First-principles data

ordered Hf0.5Zr0.5O2 (P-1), point defect W_Zr, an ordered alloy / r2SCAN with HSE06 band edges / highest stable charge 2 e
cubic indium(III) oxide, F_i–F_i complex, charge -1, spin 1/2, about C1 symmetry, nucleus: F with 3 In at 2.19 to 2.26 Å and 3 O at 2.45 to 2.48 Å, part of the defect, 5.3 Å from the atom with the most spin / DD-PBE0 on HSE06 geometries / isotropic ¹⁹F hyperfine coupling a 0.07 MHz / axial ¹⁹F hyperfine coupling b (A∥ = a + 2b) 1.52 MHz / net spin on the atom (in its Voronoi cell) 0.001 electrons
fourth intermediate in the aqueous cleavage of the Si-O bond of Si(OSiH3)F2-OSiH3 (a cluster model of SiO2) by F⁻ with NH4⁺, 3 further explicit waters, etchant at 1 mol/L, its parts already together, associative path; at this point: adduct / B3LYP-D4/C-PCM / Si-O distance (bond to the leaving group) 1.979 Å
an isolated pair of neutral He and Y atoms, lowest electronic state found / scalar-relativistic r2SCAN / energy of the next electron configuration found above the lowest (1.3 Å apart) 0.19 eV / energy of the next electron configuration found above the lowest (1.4 Å apart) 0.23 eV / energy of the next electron configuration found above the lowest (1.5 Å apart) 0.27 eV / energy of the next electron configuration found above the lowest (1.6 Å apart) 0.29 eV / energy of the next electron configuration found above the lowest (1.8 Å apart) 0.35 eV / energy of the next electron configuration found above the lowest (2 Å apart) 0.37 eV
Ge-doped polar orthorhombic (Pca2_1) Hf0.5Zr0.5O2 with Ge on 6.25% of the cation sites and uncompensated vacancies on 3.12% of the O sites, stress-free, one quasi-random Hf15Zr15Ge2O62 cell, single domain, axis 1 the long one and 3 along the polarization as counted from fluorite / LDA (remark: not checked against measurements) / piezoelectric constant d31 -4.1 pm/V / piezoelectric constant d32 -3.8 pm/V / piezoelectric constant d15 -7.9 pm/V / piezoelectric constant d24 6.8 pm/V
the gas-phase oxidative addition Rh(CH2CHCH2)(CO)2 + HI → RhH(CH2CHCH2)I(CO)2 / transition-state theory with Eckart tunneling on PW6B95-D3(BJ)//ωB97X-D3(BJ) (remark: the same calculation in ωB97M-V missed its lab check on rates; part of the path wasn't followed, so the barrier may be higher; overstated, as the saddle lies below the reactants; may be far slower at low pressure) / log10 of the rate constant in cm³ molecule⁻¹ s⁻¹ (100 °C, high-pressure limit) -14.3 / log10 of the rate constant in cm³ molecule⁻¹ s⁻¹ (200 °C, high-pressure limit) -14.2 / log10 of the rate constant in cm³ molecule⁻¹ s⁻¹ (300 °C, high-pressure limit) -14.1 / log10 of the rate constant in cm³ molecule⁻¹ s⁻¹ (400 °C, high-pressure limit) -14.0
one Mo atom on free-standing pristine monolayer 1H-WSe2, at 6% biaxial tension / HSE06+rVV10 on r2SCAN+rVV10 geometries (remark: the same calculation in r2SCAN+rVV10 missed its lab check; may not be converged) / energy relative to the free atom (at the transition state for passing through) -1.17 eV
a-In–Ga–Zn–O with cation ratio In:Ga:Zn = 4:2:3, O atom (bonded to 3 In and 1 Zn; 3.75 Å from the defect) at interstitial H (charge -1; as H on metal; nearest metals In at 1.8 Å, Zn at 1.8 Å, Ga at 2.8 Å, In at 2.9 Å and Zn at 3.0 Å) / HSE06 on r2SCAN geometries (remark: such values missed their lab check; a learned potential made the glass; usually not the lowest form at this charge) / quadrupole coupling C_Q of ¹⁷O -2.83 MHz
a-In–Ga–Zn–O with cation ratio In:Ga:Zn = 5:1:3, In atom (bonded to 5 O at 2.07 to 2.31 Å), defect-free, quenched sample 2 / r2SCAN with semicore states (remark: such values missed their lab check, which had only other elements; a learned potential made the glass) / quadrupole coupling C_Q of ¹¹⁵In -175 MHz
H interstitial defect in amorphous InGaZnO4, cooling rate = 270 K/ps, mean over sites / HISS + transition-state theory with r2SCAN prefactors (remark: a learned potential made the glass; not checked against measurements) / log10 of the lowest-barrier hop's rate per second (charge +1, the proton moves to another O, at 100 °C) 4.5 / log10 of the lowest-barrier hop's rate per second (charge +1, the proton moves to another O, at 250 °C) 6.9 / log10 of the lowest-barrier hop's rate per second (charge +1, the proton moves to another O, at 400 °C) 8.3
wurtzite-structure GaN with 6.25% cation-site occupancy by silicon and 2.08% charge-compensating metal-site vacancies, stress-free, one quasi-random Ga44Si3N48 cell / LDA (remark: not checked against measurements) / longitudinal sound speed along c at open circuit 8.18 km/s
Sn(NEtMe)4 adsorbed on bare Cu(111), coverage 0.67 per nm², intact / r2SCAN+rVV10 (remark: partly dissociated, with a bond stretched by over 18%; at best metastable, as a reacted form is lower in r2SCAN+rVV10) / shortest bond from adsorbate Sn to surface Cu 2.69 Å / shortest bond from adsorbate N to surface Cu 2.01 Å / largest change in Sn-N bond length on adsorption 0.428 Å / largest change in C-N bond length on adsorption 0.022 Å / largest change in C-H bond length on adsorption -0.013 Å
anatase titania, point defect Cu_Ti, charge +1, spin 2, about Cs symmetry, nucleus: Cu with 6 O at 1.94 to 2.04 Å, part of the defect and with the most spin / r2SCAN on HSE06 geometries (remark: transition-metal guests' couplings missed their lab check; a lower, rearranged state exists; much of the isotropic part may be the PAW potential's error; the orbital term is left out, and may be large) / isotropic ⁶³Cu hyperfine coupling a -141 MHz
amorphous In-Zn-O with In:Zn = 1:2, Zn atom (neighbours O at 1.90, 1.93, 1.99 and 2.14 Å; H at 1.70 Å; nearest metal Zn at 3.02 Å; 1.7 Å from the defect) at interstitial H (charge 0; as H on metal; nearest metals Zn at 1.7 Å, In at 2.0 Å, Zn at 2.3 Å, In at 2.8 Å and In at 2.9 Å) / HSE06 on r2SCAN geometries (remark: a learned potential made the glass; the structure isn't a minimum in HSE06; the isotropic part lacks core polarization; this form is never the stable one in HSE06) / isotropic ⁶⁷Zn hyperfine coupling -56.7 MHz / principal ⁶⁷Zn hyperfine value (smallest in size) -40.7 MHz / principal ⁶⁷Zn hyperfine value (middle in size) -57.3 MHz / principal ⁶⁷Zn hyperfine value (largest in size) -72.0 MHz
amorphous In-Zn-O with In:Zn = 1:3, O atom (bonded to 1 In and 3 Zn; 2.95 Å from the defect) at an O vacancy (charge +2; the missing O was bonded to 2 In and 1 Zn; nearest metals In at 2.3 Å, Zn at 2.3 Å, In at 2.7 Å, Zn at 2.8 Å and Zn at 2.9 Å) / r2SCAN (remark: such values missed their lab check; a learned potential made the glass) / quadrupole coupling C_Q of ¹⁷O 2.87 MHz / field-gradient asymmetry η 0.27
wurtzite AlN with Sc on 33.3% of the cation sites, with the dopants filling whole columns along c, stress-free, Al32Sc16N48 cell, single domain / HSE06 / piezoelectric constant e33 2.42 C/m² / piezoelectric constant e31 -0.73 C/m² / piezoelectric constant e15 -0.25 C/m² / piezoelectric constant e31,f of a clamped film -2.15 C/m²
(101)-oriented alpha-cristobalite SiO2 with 4.9 Q3 Si-OH surface sites per nm², band of the symmetric C-H stretch of CH3 bonded to N (2 modes per cell) at the reacting site after the step O-H* + SiMe2(NMe2)2 → O-SiMe2(NMe2)* + HNMe2, 1.6 nm² cell / r2SCAN+rVV10 (remark: such values missed their lab check in r2SCAN+rVV10; the product may have lower forms) / harmonic wavenumber (intensity-weighted mean) 2973 cm-1 / anharmonic wavenumber (Morse estimate) 2847 cm-1 / harmonic wavenumber with D in place of H 2138 cm-1
amorphous Ga-Zn-O with Ga:Zn = 5:1, Ga atom (bonded to 4 O; 3.80 Å from the defect) at an O vacancy holding one H (charge -1; as H on metal; the missing O was bonded to 3 Ga; nearest metals Ga at 1.6 Å, Ga at 1.8 Å, Ga at 2.1 Å, Ga at 3.4 Å and Ga at 3.4 Å) / r2SCAN (remark: not checked against measurements; a learned potential made the glass; metals trap two of the electrons, and in HSE06 such forms are almost never as stable as charge +1; without the cell's charged background, about 0.2 eV higher per unit of positive charge; with the core hole its sign may differ) / initial-state Ga 1s binding-energy shift (relative to its element's mean in the defect-free film) -0.40 eV / initial-state Ga 1s binding-energy shift (relative to the same atom without the defect) 0.03 eV
rocksalt ZnO, stress-free, space group Fm-3m, pseudocubic axes a ≤ b ≤ c / PBEsol (remark: the same calculation in PBEsol on the r2SCAN+rVV10 structure missed its lab check; the relaxation didn't fully converge; the gap is narrow, which makes responses unsure) / optical permittivity along a 5.39 / optical permittivity along b 5.39 / optical permittivity along c 5.39
amorphous In-Ga-Zn oxide (In:Ga:Zn = 2:1:1), O atom (bonded to 1 In, 1 Ga and 2 Zn at 1.86 to 2.24 Å), defect-free, quenched sample 2 / r2SCAN (remark: such values missed their lab check; a learned potential made the glass) / quadrupole coupling C_Q of ¹⁷O -1.99 MHz / field-gradient asymmetry η 0.27
AlN(0001) with 0.75 ML OH and 0.25 ML H2O on the top-layer Al atoms, band of the bend of OH bonded to Al (mixed with the Al-O stretch of OH bonded to Al; torsion of OH2 bonded to Al; the lower in wavenumber of 2 such; 7 modes per cell), 1.0 nm² cell / r2SCAN+rVV10 (remark: the slab has an unscreened polarization field; noisy force constants) / harmonic wavenumber of the band's lowest mode 781 cm-1 / harmonic wavenumber of the band's highest mode 844 cm-1 / harmonic wavenumber (as seen by a field normal to the surface) 791 cm-1 / harmonic wavenumber (as seen by a field parallel to the surface) 810 cm-1
reaction Ir(CH3C(O)CC(CH3)O)(acac)2* → Ir(acac)2* + CH3C(O)CC(CH3)O* on Ir(111), acac: acetylacetonate / harmonic transition-state theory on RPBE//rev-vdW-DF2 / log10 of the forward rate constant in s⁻¹ (200 °C) 8.2 / log10 of the forward rate constant in s⁻¹ (300 °C) 9.1 / log10 of the forward rate constant in s⁻¹ (400 °C) 9.8 / log10 of the backward rate constant in s⁻¹ (300 °C, per site at unit coverages) -0.6
CFO* → CF* + O* on Rh(211) / r2SCAN+rVV10//rev-vdW-DF2 (remark: the same calculation in rev-vdW-DF2 missed its lab check; the slab's lower magnetic state isn't used) / activation barrier from the adsorbed reactant 1.17 eV
polar orthorhombic Hf0.5Zr0.5O2 with Ti substituting for 6.25% of the cations, (001) film at -1% biaxial strain, one quasi-random Hf15Zr15Ti2O64 cell / r2SCAN+rVV10 (remark: not checked against measurements) / lattice constant a 5.190 Å / lattice constant b 4.968 Å / lattice constant c 5.080 Å